formula, symmetry, case, theory, remark, result
intermetallic Ti2Zn5Rh, No. 139, -, PET-OMAD-S (machine-learned potential), -, modulus of rigidity (Hill average) 38.95 GPa; VRH Young's modulus 106.0 GPa; largest normal-mode wavenumber at the simulation cell's Brillouin-zone center 287.1 1/cm; Poisson's ratio (Voigt–Reuss–Hill average) 0.361; vL (polycrystal) 4.824 km s⁻¹; S-wave velocity of the polycrystalline material 2.251 km s⁻¹
Zr6CN5, No. 164, "neutral V_Zr (site 3 of 3), 36-atom host supercell, chemical potentials taken from the elemental phases", PBEsol, doubtful, formation energy 3.7 eV
GaAl3As2SbP, No. 6, "neutral V_Al (next to 3 As and 1 Sb), 32-atom host supercell, chemical potentials taken from the elemental phases", MACE-MPA-0 (machine-learned potential), -, formation energy 2.2 eV
BiSbS2Te, -, 2D sheet, PBE, -, E_vac − E_CBM 4.8 eV
MgZnO2, P3m1, "Cu substituting for Zn (site 1 of 2), 1 in 8", PBE, -, total magnetic moment per cell 1.001 μ_B; largest local magnetic moment (spin contribution) 0.573 μ_B
Mo2Pt3Pd, Pmm2, "(110) surface, 6.7 Å film", PBEsol, -, density of electronic states g(E) within roughly 0.2 eV on either side of the Fermi level 0.818 states/eV per atom
YInSSe2, R3m, "sheet, 2 layers", PBE+D3(BJ), -, mean NN distance 2.703 Å; geometric thickness (center to center of the outermost atoms) 15.60 Å; average spacing between neighboring layers 9.270 Å
NiCu4, C2/m, "(001) surface, 5.4 Å film", EAM (force field), -, surface energy γ 2.3 J/m2